Computed values

formula; symmetry; method; result
tetragonal LaRh2GaSn; P4/nmm, No. 129; DFT (r2SCAN); "electric field gradient (EFG) Vzz at lanthanum nuclei -1.83 ×10²¹ V/m²; quadrupole asymmetry parameter for lanthanum 0.00; magnitude of CQ(La) 9.10 MHz; maximum lanthanum nuclear quadrupole resonance (NQR) frequency 1.95 MHz; electric field gradient (EFG) Vzz at gallium nuclei 2.43 ×10²¹ V/m²; quadrupole asymmetry parameter for gallium 0.00"
Zr2Ir3PtSi4; P-4m2; DFT (r2SCAN); resistivity × MFP, worst axis 27.4 ×10⁻¹⁶ Ω m²
orthorhombic ZrAgAl; Cmcm, No. 63; DFT (r2SCAN); "electron occupation of the 4d subshell per zirconium atom 3.2; occupied Zr 4d band centre relative to EF -2.15 eV; electron occupation of the 4d subshell per silver atom 9.7; occupied Ag 4d band centre relative to EF -5.21 eV; electron occupation of the 3p subshell per aluminum atom 2.3; occupied Al 3p band centre relative to EF -3.26 eV"
tetragonal GdPt2Si2; P4/nmm, No. 129; DFT (r2SCAN); bulk modulus B 164 GPa
monoclinic BaHI3O9; P21/c, No. 14; DFT (r2SCAN); "electric field gradient (EFG) Vzz at barium nuclei -5.87 ×10²¹ V/m²; quadrupole asymmetry parameter for barium 0.67; magnitude of CQ(Ba) 33.5 MHz; maximum barium nuclear quadrupole resonance (NQR) frequency 17.9 MHz; electric field gradient (EFG) Vzz at hydrogen nuclei 3.71 ×10²¹ V/m²; quadrupole asymmetry parameter for hydrogen 0.06"
monoclinic KCoTiS3; P21/m, No. 11; DFT (r2SCAN); maximum spin moment within an atomic sphere 1.74 μB
monoclinic PaCrAl; C2/m, No. 12; DFT (r2SCAN); "unscreened Drude ħω_p 3.09 eV; lowest principal unscreened plasma frequency 2.35 eV; first (lowest) plasmon energy 17.16 eV; percentage of solar radiation absorbed by an opaque slab 41 %; T_vis of a 10 nm film 17 %; spectral width of the indefinite-permittivity range 0.00 eV"
monoclinic Ba2EuPaO6; P21/c, No. 14; DFT (r2SCAN); "average volume of barium atoms by Bader partitioning 24.2 Å^3; average volume of europium atoms by Bader partitioning 15.1 Å^3; average volume of protactinium atoms by Bader partitioning 15.4 Å^3; average volume of oxygen atoms by Bader partitioning 15.4 Å^3"
monoclinic Nb2Rh4Zn3; C2/m, No. 12; DFT (r2SCAN); bulk modulus B 203 GPa
orthorhombic MnGeO4; Cmmm, No. 65; hybrid DFT (HSE06); magnitude of the largest Mn magnetic moment within atomic spheres 2.60 μB
orthorhombic ZnO (zinc monoxide); Pnma, No. 62; DFT (r2SCAN); E(VB) − E(VB−1) 0.00 eV
monoclinic Pa2SeCl8; C2/m, No. 12; r²SCAN+rVV10; V/N 33.8 Å³ per atom
trigonal SrCaPt2Ga2; P-3m1, No. 164; DFT (r2SCAN); "average volume of strontium atoms by Bader partitioning 19.3 Å^3; average volume of calcium atoms by Bader partitioning 13.2 Å^3; average volume of platinum atoms by Bader partitioning 31.7 Å^3; average volume of gallium atoms by Bader partitioning 19.4 Å^3"
monoclinic SrAg3In9; C2/m, No. 12; DFT (r2SCAN); "spectral width of the indefinite-permittivity range 0.00 eV; average interband ε₂ between 800 and 2500 nm 72"
monoclinic Nd2B5; C2/c, No. 15; DFT (r2SCAN); "nearest-neighbour B–B distance 1.61 Å; Nd–B nearest-neighbor distance 2.69 Å"
Sc3Co2Ag; P4/mmm; DFT (r2SCAN); "intraband plasma frequency 3.68 eV; rms band velocity at the Fermi level 4.68 ×10⁵ m/s; electrical resistivity times electron MFP 18.4 ×10⁻¹⁶ Ω m²; ωp,min 1.17 eV; maximum plasma energy ħω_p 4.43 eV; resistivity scaling figure of merit ρλ for the best axis 13.1 ×10⁻¹⁶ Ω m²"
tetragonal CsLiMnS2; I-4m2, No. 119; DFT (r2SCAN); mean atomic spin moment of manganese including its induced spin density 4.84 μB
LaMgRuIn3; Pmma; DFT (r2SCAN); "magnitude of CQ(Mg) 13.6 MHz; maximum magnesium nuclear quadrupole resonance (NQR) frequency 4.03 MHz; electric field gradient (EFG) Vzz at ruthenium nuclei 11.5 ×10²¹ V/m²; quadrupole asymmetry parameter for ruthenium 0.12; magnitude of CQ(Ru) 128 MHz; maximum ruthenium nuclear quadrupole resonance (NQR) frequency 38.2 MHz"
La5AuSn2; Pbam; DFT (r2SCAN); "electric field gradient (EFG) Vzz at tin nuclei -4.74 ×10²¹ V/m²; quadrupole asymmetry parameter for tin 0.86"
trigonal U2H2Br3Cl; P3m1, No. 156; r²SCAN+rVV10; "calculated direct gap Eg^dir 1.09 eV; calculated band gap in the presence of spin-orbit coupling 0.95 eV"
Sc2W4Al3C3 i-MAX phase; C2/c, No. 15; DFT (r2SCAN); "W–C nearest-neighbor distance 2.06 Å; Sc–C nearest-neighbor distance 2.34 Å; nearest-neighbour Al–Al distance 2.69 Å"
triclinic MnAlW2O8; P-1, No. 2; r²SCAN+U; size of the spin moment per manganese atom with spin-orbit interaction included 4.02 μB
monoclinic BiGaGeO5; C2/c, No. 15; DFT (r2SCAN); E(VB) − E(VB−1) 0.29 eV
orthorhombic Fe2RuGe; Pmmm, No. 47; hybrid DFT (HSE06); calculated Eg 0.00 eV